Calculated properties

According to r2SCAN, the (001) surface of Ir-Ni-Ga compound Ir6NiGa5 (Immm) (19.1 Å thin film) has a density of electronic states g(E) within roughly 0.2 eV on either side of the Fermi level of 0.376 states/eV per atom, a spin polarization near the Fermi level of -25.01 % and a highest spin magnetic moment among all atomic sites of 1.077 μB.
At the r2SCAN level, a free-standing 2D crystal of tantalum telluride (TaTe2) (P-6m2) (number of layers: 4) shows a density of electronic states g(E) within roughly 0.2 eV on either side of the Fermi level of 0.845 states/eV per atom.
According to r2SCAN, Cd2 Mg1 S1 Te3 Zn1 (Cm) has a crystal density of 4.957 g/cc, a mean NN distance of 2.653 Å, an a-axis lattice constant of 30.03 Å, a b-axis length of 4.405 Å, a lattice constant c of 7.637 Å and a conventional unit cell angle β of 104.7 degrees.
According to rev-vdW-DF2, Al1 Ga1 In6 S2 Se6 (P1) has an electron effective mass of 0.09 m0.